Calculated properties

Within r²SCANh, Sr3WO6 (P21/c) is found to have a magnetic moment of 0.0 μB/atom.
Within DFT-r2SCAN, HfTaAu(001) (P4/nmm, no. 129) is found to have a surface energy of 1.6 J/m².
MgCuSb (I-4c2, no. 120) was studied in DFT-r2SCAN, where its E_form equals -0.3 eV per atom.
Within DFT-r2SCAN, MgPt2O4 (I41/a, no. 88) is found to have a crystal density of 9.92 g/cm^3, an energy of cohesion of 4.71 eV per atom and a Fermi-level density of states of 0.455 per eV per atom.
Dy2ScAlO6 (P21/c, no. 14) was studied in r²SCAN+rVV10, where its crystal density equals 7.39 g/cm^3 and its energy above the convex hull of competing phases equals 15 meV per atom.
Within DFT-HSE06, W2Si3As3Se4 (P-6) is found to have a calculated minimum vertical gap between the valence and conduction bands of 1.46 eV.
pyrochlore-type In2Si2O7 (wavelength: 248, thickness: 2000, diameter: 80, bias: 5, gap: HSE06, bands: semilocal) was studied in HSE06, with r²SCAN's spin-orbit correction, where its calculated photodiode E_g equals 3.71 eV.
Within r²SCAN, quasi-harmonic to first order, Sr6Mg23In (Fm-3m, no. 225) is found to have a mean linear thermal expansion coefficient at 300 K from r2SCAN of 17.8 ×10⁻⁶ K⁻¹, a mean α_L (r²SCAN, 300–1000 K) of 18.5 ×10⁻⁶ K⁻¹, an average Grüneisen parameter at 300 K (r2SCAN) of 1.11 and a constant-volume thermal pressure coefficient at 300 K from the r2SCAN functional of 1.57 MPa/K.
GeSiAs2 (Cm, no. 8) was studied in DFT-r2SCAN, where its cell volume per atom equals 25 Å3/atom.
Within HSE06 with spin-orbit coupling where it matters, at 300 K, tolovkite (IrSbS) (P213, no. 198) is found to have a HSE06 electron DOS mass of 3.89 mₑ.
Within DFT-r2SCAN, NaY4BiTe4 (R-3m, no. 166) is found to have a K_0 of 45 GPa.
RhPTe (Pbca, no. 61) was studied in DFT-r2SCAN, where its cell volume per atom equals 19 Å3/atom.